Computed values

thermal ALD of TiSi2 on Si/Ti-terminated C54-TiSi2(131) (axes a < b < c) from Ti(C6H6)2, then SiH3Cl, doses: 10 Pa for 2 s then 100 Pa for 10 s, with 5 s purges by a mean-field microkinetic model on optB88-vdW//rev-vdW-DF2 (worse than guessing on published processes) (remark: this model missed its lab check; the model has no sink for the precursor's carbon, so any that stays limits growth; saturation is unsure, as dense layers rebuild the surface; no growth of TiSi2, with solid SiC favoured; that may be false, as this functional puts deposition too far uphill) → net growth per cycle (GPC) of Si at 200 °C 0.012 atoms/nm², net growth per cycle (GPC) of Ti at 200 °C 0.0061 atoms/nm², net growth per cycle (GPC) of Si at 300 °C 0.00 atoms/nm², net growth per cycle (GPC) of Ti at 300 °C 0.00 atoms/nm², net growth per cycle (GPC) of Si at 400 °C 0.00 atoms/nm², net growth per cycle (GPC) of Ti at 400 °C 0.00 atoms/nm²
N diffusion along the Σ11 (113)[1-10] symmetric tilt grain boundary in fcc Cu by RPBE (remark: the same calculation in r2SCAN missed its lab check) → interstitial N migration energy along [1-10] 0.83 eV, interstitial N migration energy along [33-2] 1.01 eV
zinc blende polymorph of Zn0.67Mg0.33O with an anion-site S fraction of 4.17%, zero stress, one Zn32Mg16O46S2 special quasirandom structure (SQS) by PBEsol (remark: not checked against measurements) → energy referenced to the wurtzite polymorph 21.7 meV per formula unit
β-Si3N4 (0001) surface without adsorbates, F atom (in F3Si; bonded to Si; one of 2 alike) of reacted SiF4 (split into F3Si (on N and Si) and F (on Si)), adsorbed at an areal density of 0.67/nm² by r²SCAN+rVV10 (remark: the surface is metastable, as it has a lower form; other products may be lower) → bond length d(F-Si) 1.55 Å, vertical distance above the highest heavy atom of the adsorbate-free surface 1.6 Å
gaseous AsHI, name: hydridoiodoarsenic by G0W0@ωB97X-D3(BJ)//ωB97X-D3(BJ) (remark: not checked against measurements) → IE of occupied level 7, numbered from the top with degenerate levels merged 12.8 eV, IE of occupied level 8, numbered from the top with degenerate levels merged 18.6 eV, IE of occupied level 9, numbered from the top with degenerate levels merged 19.3 eV, IE of occupied level 10, numbered from the top with degenerate levels merged 22.1 eV
O-vacancy defect in a-In-Ga-Zn-O of metal composition In:Ga:Zn = 4:2:3 (atomic), n = 23 electron-trap sites, EF = E_CBM by HISS (remark: a learned potential made the glass; not checked against measurements) → proportion of sites with a stable charge of +2 48 %
amorphous In-Ga oxide (In:Ga = 2:1), O atom (bonded to 3 In and 1 Ga; 3.87 Å from the defect) at an O vacancy (charge +2; the missing O was bonded to 2 In and 1 Ga; nearest metals Ga at 2.0 Å, In at 2.0 Å, In at 2.5 Å, In at 3.4 Å and In at 3.4 Å) by LAK on r²SCAN geometries (remark: such values missed their lab check; a learned potential made the glass) → ¹⁷O quadrupolar coupling constant C_Q -3.11 MHz
monoclinic hafnium dioxide (space group P2_1/c), indium–sulfur defect pair (In_Hf–S_O), charge 0, spin 1/2, on the O site with 3 Hf at a mean 2.08 Å, about C1 symmetry, nucleus: In with 5 O at 2.07 to 2.38 Å and 1 S at 2.36 Å, part of the defect, 2.36 Å from the atom with the most spin by DD-PBE0 on HSE06 geometries (remark: this charge is never the stable one) → CQ(¹¹⁵In) -258 MHz, spin density integrated over the atom's Voronoi cell 0.010 electrons
wurtzite gallium(III) nitride, arsenic–boron defect pair (As_N–B_Ga), total spin moment of 1 μB in the +1 charge state and 0 μB in the 0 charge state by HSE06 (remark: such values missed their lab check) → PL FWHM (0 K, electron capture, initial charge +1) 0.50 eV
amorphous In-Ga-Zn oxide (In:Ga:Zn = 5:1:3), O atom (bonded to 1 In, 1 Ga and 2 Zn; 3.01 Å from the defect) at interstitial H (charge -1; as a hydroxyl; nearest metals Zn at 2.4 Å, Zn at 2.5 Å, In at 2.7 Å, In at 3.0 Å and Zn at 3.1 Å) by r2SCAN (remark: such values missed their lab check; a learned potential made the glass; it may ionize in a larger cell; metals trap two of the electrons, and in HSE06 such forms are almost never as stable as charge +1) → ¹⁷O quadrupolar coupling constant C_Q 3.04 MHz, electric field gradient asymmetry parameter 0.27
amorphous mixed oxide of indium, gallium and zinc in the atomic proportions 2:1:2, O atom (bonded to 4 Zn; to 1 Ga and 3 Zn without the defect; 3.79 Å from the defect) at interstitial H (charge +1; as a hydroxyl; nearest metals Zn at 2.5 Å, Zn at 2.6 Å, In at 2.8 Å, In at 2.8 Å and In at 3.2 Å) by r2SCAN (remark: not checked against measurements; a learned potential made the glass; includes a lasting rearrangement of the glass; without the cell's charged background, about 0.2 eV higher per unit of positive charge; with the core hole its sign may differ) → initial-state ΔBE(O 1s) vs. the O mean in the defect-free film 0.09 eV, initial-state O 1s core-level binding energy shift relative to the same atom in the defect-free structure 0.45 eV
protolytic elimination of HBr from SiBr3OH + H2O to form SiBr2(OH)2 in the gas phase by transition-state theory with Eckart tunneling on CCSD(T)//ωB97X-D3(BJ) (remark: the same calculation in ωB97M-V missed its lab check on rates; part of the path wasn't followed, so the barrier may be higher; its basis overbinds saddles with such heavy atoms, so the barrier is probably too low) → log10 of the high-pressure-limit rate constant (cm³ molecule⁻¹ s⁻¹) at 100 °C -23.5, log10 of the high-pressure-limit rate constant (cm³ molecule⁻¹ s⁻¹) at 200 °C -21.6, log10 of the high-pressure-limit rate constant (cm³ molecule⁻¹ s⁻¹) at 300 °C -20.3, log10 of the high-pressure-limit rate constant (cm³ molecule⁻¹ s⁻¹) at 400 °C -19.3
an extra Ru atom in amorphous La2O3, mean over cells' lowest sites by PBEsol on r²SCAN geometries (remark: not checked against measurements; a learned potential made the glass; charge or spin leaves the guest in some cells; this method may prefer other sites) → (+1/0) CTL above the VBM 2.44 eV
F-terminated β-Ga2O3(010) (11.6 F/nm²), ligand transfer F* + SOCl2 → Cl* + SOFCl, which hands Cl to a top Ga atom (originally bonded to 3 F and 2 O), 1.37 nm² supercell by ωB97M-V//r²SCAN+rVV10 (remark: not checked against measurements; the surface is metastable, as it has a lower form) → ΔE_ads before reaction (negative if bound) -1.18 eV, net reaction energy including product desorption, relative to the separated reactants -0.40 eV, energy of the adsorbed product state with respect to the separated reactants -0.93 eV, desorption energy (E_des) of the gas-phase product 0.54 eV, overall reaction energy for the lowest-energy surface structure found, separated reactants to separated products -0.54 eV
SiO2/4H-SiC(1-100), Si atom (bonded to 3 C at 1.89 to 1.97 Å and 1 Si at 2.59 Å; 1.9 Å from the defect's centre; 1.9 Å into the 4H-SiC from the interface) at a C vacancy (charge -2; 3.7 Å into the 4H-SiC from the interface) in a stack by PBEsol ΔSCF on HSE06 geometries (remark: atoms' shifts narrowly missed their lab check; one small model of the interface; the frozen core made Si's shifts 12% too large in test molecules) → ΔBE (Si 2p, same atom, with defect minus without) -1.83 eV, Si 2p ΔBE, initial-state part (with defect minus without, same atom) -1.48 eV, Si 2p chemical shift due to final-state effects, relative to the same atom in the defect-free system -0.35 eV
amorphous indium gallium oxide with an atomic In:Ga ratio of 1:5, O atom (bonded to 2 In and 1 Ga; 2.61 Å from the defect) at an O vacancy holding one H (charge -1; as H on metal; the missing O was bonded to 1 In and 2 Ga; nearest metals Ga at 1.6 Å, In at 1.7 Å, Ga at 2.2 Å, Ga at 3.3 Å and In at 3.4 Å) by HSE06 on r²SCAN geometries (remark: such values missed their lab check; a learned potential made the glass; metals trap two of the electrons, and in HSE06 such forms are almost never as stable as charge +1; includes a lasting rearrangement of the glass) → ¹⁷O quadrupolar coupling constant C_Q 4.83 MHz